Task: estimate the the study of doping limits (r2SCAN, against HSE06's band edges) result for InGa2N3 (Cmc21).
Answer: CBM energy minus n-type Fermi-level pinning energy -1.40 eV, p-type pinning level E_pin − E_VBM 0.11 eV and lesser of the p-type doping limit above EV and the n-type doping limit below EC -1.40 eV